Computed values

Formula, Symmetry, Method, Remark, Calculated energy band gap [eV], experiment
Pd8Te2Se, C2/m, r2SCAN, -, 0.00, -
Cs2Pm2PaSe6, C2/m, HSE06, 4f levels left out, 2.02, -
Li4ErTm3Te8, R-3m, HSE06, 4f levels left out, 1.61, -
HgCd3Te4, P-43m, GW (G0W0@r2SCAN), -, 1.23, "Cd0.75Hg0.25Te (alloy, F-43m): optical gap 1.03 eV (film, electrodeposited, annealed at 300 C, optical absorption)"
Rb2ZnSnSe4, I-42m, HSE06, -, 2.76, -
Ba3Cr2PuO9, P-3m1, HSE06, -, 2.28, -
ordered Na2AgAs0.5P0.5, Amm2, HSE06, -, 1.26, -
GdAu2O4, C2/c, r2SCAN, -, 0.73, -
Na3YSc2Te6, C2/m, HSE06, -, 1.54, -
Y3Te4, Pbam, r2SCAN+rVV10, -, 0.00, -
Bi2O2(C4O4), C2/m, HSE06, -, 3.40, -
Tl4Pa3NbO12, Im-3m, HSE06, -, 3.50, -
Ba2RhH5, I4mm, HSE06, -, 0.82, -
CsCeFeS3, P21/m, HSE06, -, 2.34, -
C2H6N8O3, P-1, r2SCAN+rVV10, -, 2.03, -
LiNi2TeO6, R3, HSE06, -, 2.29, -
C12H13F3N2O4, P21, HSE06, -, 5.38, -
KSi, P-43n, r2SCAN, -, 1.60, -
TiNb2O7, Cm, GW (G0W0@r2SCAN), -, 2.84, -
CsCdAsS3, P21/c, HSE06, -, 3.53, -
C3H4N6O, P21/c, HSE06, -, 4.20, -
Rb2KZnF6, I4/m, r2SCAN, -, 0.00, -
Li3Y3HfS8, R-3m, HSE06, -, 2.61, -
K8SnSb4, Fd-3m, HSE06, -, 0.84, -